Computed values

- O2TeY2 [#62]: DFT (r2SCAN) theoretical bandgap energy 2.0 eV